DFT results

| Compound | Case | Method | Remark | Result |
|---|---|---|---|---|
| amorphous Ga-Zn oxide (Ga:Zn = 1:2) | O atom (bonded to 2 Ga and 2 Zn; 3.33 Å from the defect) at an O vacancy (charge +2; the missing O was bonded to 2 Ga and 1 Zn; nearest metals Zn at 2.8 Å, Ga at 2.9 Å, Ga at 3.0 Å, Zn at 3.0 Å and Ga at 3.3 Å) | LAK on r2SCAN geometries | such values missed their lab check; a learned potential made the glass; includes a lasting rearrangement of the glass | quadrupole coupling C_Q of ¹⁷O -2.95 MHz |
| a-Ga-Zn-O (cation ratio Ga:Zn = 1:1) | O atom (bonded to 1 Ga and 3 Zn; to 1 Ga and 2 Zn without the defect; 2.04 Å from the defect) at interstitial H (charge -1; as a hydroxyl; nearest metals Ga at 2.5 Å, Zn at 2.6 Å, Zn at 2.8 Å, Zn at 2.8 Å and Ga at 3.1 Å) | LAK on r2SCAN geometries | such values missed their lab check; a learned potential made the glass; metals trap two of the electrons; includes a lasting rearrangement of the glass | quadrupole coupling C_Q of ¹⁷O 5.51 MHz |
| amorphous In-Ga-Zn oxide (In:Ga:Zn = 2:3:1) | O atom (bonded to 2 In and 2 Ga; 3.64 Å from the defect) at interstitial H (charge +1; as a hydroxyl; nearest metals In at 2.5 Å, In at 2.6 Å, In at 2.8 Å, In at 2.9 Å and Ga at 3.1 Å) | HSE06 on r2SCAN geometries | such values missed their lab check; a learned potential made the glass | quadrupole coupling C_Q of ¹⁷O 2.19 MHz |
| amorphous In-Ga oxide (In:Ga = 1:2) | O atom (bonded to 3 Ga; 2.69 Å from the defect) at an O vacancy holding two H (charge +2; as one H on metal and a hydroxyl; the missing O was bonded to 2 Ga; nearest metals Ga at 1.8 Å, Ga at 2.0 Å, Ga at 2.7 Å, In at 3.3 Å and In at 3.5 Å) | LAK on r2SCAN geometries | such values missed their lab check; a learned potential made the glass | quadrupole coupling C_Q of ¹⁷O 5.59 MHz |
| InGaZnO4 (amorphous, low density, 5.24 g/cm³) | O atom (neighbours Ga at 1.84 Å (which has 4 O), Zn at 1.87 Å (3 O), Zn at 1.90 Å (3 O); 3.25 Å from the defect) at an O vacancy with one H 2.5 Å away (charge -1; as H on metal; the missing O was bonded to 1 In and 2 Zn; the metals nearest to the vacant site are Zn at 1.2 Å, In at 1.9 Å, Zn at 2.8 Å, Ga at 3.1 Å and Ga at 3.4 Å) | HSE06 on r2SCAN geometries | such values missed their lab check; a learned potential made the glass; metals trap two of the electrons, and in HSE06 such forms are almost never as stable as charge +1 | quadrupole coupling C_Q of ¹⁷O 5.53 MHz; field-gradient asymmetry η 0.22 |
| a-Ga-Zn-O (cation ratio Ga:Zn = 2:1) | O atom (bonded to 2 Ga; 3.78 Å from the defect) at an O vacancy holding one H (charge +1; as H on metal; the missing O was bonded to 2 Ga and 1 Zn; nearest metals Ga at 1.6 Å, Zn at 2.4 Å, Ga at 2.4 Å, Ga at 3.1 Å and Ga at 3.1 Å) | LAK on r2SCAN geometries | such values missed their lab check; a learned potential made the glass | quadrupole coupling C_Q of ¹⁷O -5.39 MHz |
| a-In-Zn-O (cation ratio In:Zn = 1:5) | O atom (bonded to 2 In and 1 Zn; 3.19 Å from the defect) at an O vacancy holding two H (charge 0; as two H on metals; the missing O was bonded to 2 In and 2 Zn; nearest metals Zn at 1.9 Å, In at 2.2 Å, In at 2.5 Å, Zn at 2.7 Å and Zn at 3.6 Å) | LAK on r2SCAN geometries | such values missed their lab check; a learned potential made the glass | quadrupole coupling C_Q of ¹⁷O 4.66 MHz |
| a-In-Ga-O (cation ratio In:Ga = 1:5) | O atom (bonded to 1 In and 2 Ga at 1.82 to 2.09 Å), no defects, quench #6 | LAK on r2SCAN geometries | such values missed their lab check; a learned potential made the glass | quadrupole coupling C_Q of ¹⁷O 5.54 MHz |